an N vacancy with added F near the interface of Al2O3 on GaN(0001), 4.1 Å into the GaN from interface 1, the Ga face, (0001), of GaN against Al2O3 by DFT-r2SCAN (remark: one site in one model; not checked against measurements) -> binding energy of F relative to an interstitial F 5.1 Å into the GaN, EF at the VBM of GaN (positive = bound) 6.44 eV, Eb (positive = bound) vs. F_i at 5.1 Å depth in GaN, EF = (EV + EC)/2 of GaN 4.43 eV, binding energy of F (positive for bound) referenced to the F interstitial 5.1 Å deep in GaN, EF at the conduction-band minimum of GaN 2.72 eV